We ran PET-OMAD-S (machine-learned potential) on CaHN (I4mm) and found that its cell volume per atom is 11.4 Å^3/atom.

When MgCdSe2 (Pmn21) is calculated with SCAN+rVV10, the cell volume per atom is 25.0 Å^3/atom.

When Fe2Co3Sn (P-3m1) is calculated with HSEsol, the cell volume per atom is 12.5 Å^3/atom.

When Li2PdF3Br (Amm2) is calculated with SevenNet-0 (machine-learned potential), the cell volume per atom is 15.2 Å^3/atom.